First-principles data

YLuO₃ in Cm (compare: mixture) was studied in LDA against the same mixture, where its energy above the competing phase assemblage in the local-density approximation equals 18 meV atom⁻¹.